Computed values

## In4P2AsSb (R3m)
MACE-MPA-0 (machine-learned potential) results
mean atomic volume: 29.6 Å³ per atom

## Ga3AlN4 (Pm), at 5 GPa
MACE-MPA-0 (machine-learned potential) results
mean atomic volume: 11.1 Å³ per atom